First-principles data

Compound  System  Method  Remark  Second-order elastic constant C44 [GPa]  Second-order elastic constant C55 [GPa]  Second-order elastic constant C66 [GPa]
polar orthorhombic (Pca21) Hf0.5Zr0.5O2 with Mg on 3.12% of the cation sites, compensating vacancies on 1.56% of the O sites and uncompensated vacancies on 3.12% of the O sites  stress-free, one quasi-random Zr16Hf15MgO61 cell, single domain, axis 1 the long one and 3 along the polarization as counted from fluorite  r²SCAN+rVV10  not checked against measurements  79  80  116